anti-Ruddlesden–Popper Ba4As2O; HSE06; calculated band-gap energy 1.2 eV
Nb4NiSn2Si (I4/mcm); r²SCAN (remark: the magnetic order is undecided); largest site-resolved magnetic moment 0.25 Bohr magnetons; magnetisation μ0M 0.02 T; Fermi-level spin polarization magnitude 17 %; energy gain of the FM state over the most stable alternative spin configuration 1 meV per magnetic atom
Zr3Co (Cmcm); r²SCAN; current spin polarization P (majority minus minority) 0.0 %; lowest Drude plasma frequency in any crystal direction 1.50 eV; highest Drude plasma frequency along any direction 2.55 eV; product of bulk resistivity and electron mean free path 24.3 10⁻¹⁶ Ω m²; resistivity–mean free path product along the most favorable axis 16.0 10⁻¹⁶ Ω m²; ρλ figure of merit along the least favorable axis 39.9 10⁻¹⁶ Ω m²
CaHgCl4 (I41/a); r2SCAN+rVV10; magnetic moment per atom 0.0 μ_B/atom
InI (Cmcm); DD-r2SCANH with spin-orbit coupling; energy by which the lowest direct gap exceeds the band gap with the DD-r2SCANH functional 0.08 eV
Si2ON2 (Pbcn); r²SCAN; magnetic moment per atom 0.0 μ_B/atom
CaNiZnSi2 (I-4m2), pair: Ni Zn; PET-OMATPES, in a cluster expansion on structures that the potential relaxed and DFT didn't; anti-site defect concentration at T = 1000 K (MLIP-trained CE) 50 %; ordering energy ΔE_ord (CE trained on ML potential energies) -23 meV per atom
LaCuPb (P63mc); r²SCAN; volume 25 Å³ per atom
BeICl (P42/nmc); r2SCAN+rVV10; mass density 3.58 g/cc; energy above the lowest-energy combination of other phases 34 meV per atom; cohesive energy Ec 3.36 eV/atom
γ-P3N5; strained cells' levels (r2SCAN, without spin-orbit coupling); hole deformation potential 3.1 eV
Ca4Ga3Si5 (Pmm2), wavelength: 555, thickness: 10; PBEsol, from the optical spectrum; Drude plasma energy ħω_p 4.16 eV
ScRhGeH (P4/nmm); r²SCAN; formation enthalpy -0.8 eV/atom